{"compound": "C3Si3Sn2Zr2", "space_group": "R3m, #160", "system": "on the lattice of Pb2Si3C3Sn2", "method": "LDA", "average DOS within approximately ±0.2 eV of the Fermi level [states/eV per atom]": 0.518}